Q: What does PBEsol on r2SCAN+rVV10 geometries give for a short-circuited capacitor of orthorhombic Pca2_1 Hf0.5Zr0.5O2(001) with ZrN(001) electrodes (8 cation planes thick, ordered alloy, rock-salt ZrN strained to fit the film, abrupt single-domain model, polarization counted from cubic fluorite, polarized from bottom to top, with one O moved from the film's outermost layer into the electrode at the top interface, one per 53 Å², neutral cell) (remark: the same calculation in r2SCAN+rVV10 missed its lab check)?
A: The energy with that O displaced into the electrode, relative to leaving it in place is 3.14 eV.

Q: What does RPBE on r2SCAN+rVV10 geometries give for an MFM capacitor at V = 0 (film: Pca21 ZrO2 (001), both electrodes: Ru (0001)) (8 cation planes thick, hcp Ru strained to fit the film, abrupt single-domain model, polarization counted from cubic fluorite, polarized from bottom to top, with one O moved from the film's outermost layer into the electrode at the top interface, one per 80 Å², neutral cell) (remark: the same calculation in r2SCAN+rVV10 missed its lab check; the electrode is strained by up to 5.5%; includes a slide or shear of the stack)?
A: The energy with that O displaced into the electrode, relative to leaving it in place is 3.97 eV.

Task: estimate the PBEsol on r2SCAN+rVV10 geometries result for a shorted capacitor of polar (Pca21) HfO2 (001) between Ir(110) electrodes (8 cation planes thick, fcc Ir strained to fit the film, abrupt single-domain model, polarization counted from cubic fluorite, polarized from bottom to top, with one O moved from the film's outermost layer into the electrode at the bottom interface, one per 79 Å², neutral cell) (remark: the same calculation in r2SCAN+rVV10 missed its lab check).
Answer: energy with that O displaced into the electrode, relative to leaving it in place 4.64 eV

Task: estimate the PBEsol on r2SCAN+rVV10 geometries result for a metal-ferroelectric-metal stack of (001)-oriented Pca2_1 HfO2 and Si-terminated WSi2(001) at zero bias (8 cation planes thick, tetragonal WSi2 strained to fit the film, abrupt single-domain model, polarization counted from cubic fluorite, polarized from bottom to top, with one O moved from the film's outermost layer into the electrode at the bottom interface, one per 52 Å², neutral cell) (remark: the same calculation in r2SCAN+rVV10 missed its lab check).
Answer: energy with that O displaced into the electrode, relative to leaving it in place 3.61 eV

Q: What does RPBE on r2SCAN+rVV10 geometries give for a RuAl(110)/Pca2_1-HfO2(001)/RuAl(110) heterostructure under short-circuit boundary conditions (8 cation planes thick, CsCl-type RuAl strained to fit the film, abrupt single-domain model, polarization counted from cubic fluorite, polarized from bottom to top, with one O moved from the film's outermost layer into the electrode at the top interface, one per 79 Å², neutral cell) (remark: the same calculation in r2SCAN+rVV10 missed its lab check)?
A: The energy with that O displaced into the electrode, relative to leaving it in place is 2.63 eV.

Task: estimate the spin-polarized r2SCAN+rVV10 on geometries relaxed without spin result for a RuAl(110)/Pca2_1-ZrO2(001)/RuAl(110) heterostructure under short-circuit boundary conditions (8 cation planes thick, CsCl-type RuAl strained to fit the film, abrupt single-domain model, polarization counted from cubic fluorite, polarized from bottom to top, with one O moved from the film's outermost layer into the electrode at the bottom interface, one per 80 Å², neutral cell) (remark: the same calculation in r2SCAN+rVV10 missed its lab check).
Answer: energy with that O displaced into the electrode, relative to leaving it in place 2.24 eV

Task: estimate the LDA on r2SCAN+rVV10 geometries result for a shorted capacitor of polar (Pca21) HfO2 (001) between RhAl(110) electrodes (8 cation planes thick, CsCl-type RhAl strained to fit the film, abrupt single-domain model, polarization counted from cubic fluorite, polarized from bottom to top, with one O moved from the film's outermost layer into the electrode at the top interface, one per 79 Å², neutral cell) (remark: the same calculation in r2SCAN+rVV10 missed its lab check; an electrode reconstructed).
Answer: energy with that O displaced into the electrode, relative to leaving it in place 2.69 eV